Calculated properties

PBEsol run on wz-Ga0.75Sc0.25N with a cation-site La concentration of 4.17%, zero stress, one Ga34Sc12La2N48 special quasirandom structure (SQS) (remark: not checked against measurements) finished: static k value perpendicular to the c-axis at fixed strain = 11.82, static dielectric constant along c at fixed strain = 14.57
LDA run on wurtzite GaN, (0001) film at +2% biaxial strain (remark: not checked against measurements) finished: static k value perpendicular to the c-axis at fixed strain = 10.36, static dielectric constant along c at fixed strain = 10.97
r2SCAN+rVV10 run on wz-GaN with a cation-site Lu concentration of 8.33%, (0001) film, equibiaxial strain -3%, one SQS realization, cell contents Ga44Lu4N48 (remark: not checked against measurements) finished: static k value perpendicular to the c-axis at fixed strain = 9.22, static dielectric constant along c at fixed strain = 10.56
r2SCAN run on wurtzite GaN co-doped with Mg (16.7% of cation sites) and Nb (8.33% of cation sites), zero stress, one Ga36Mg8Nb4N48 special quasirandom structure (SQS) (remark: not checked against measurements) finished: static k value perpendicular to the c-axis at fixed strain = 10.51, static dielectric constant along c at fixed strain = 11.86